With DFT-PBE, we obtain for the (100) Mn2GaSi surface in Pmn2_1 (3.8 Å thick) a specific surface energy of 1.24 J/m2.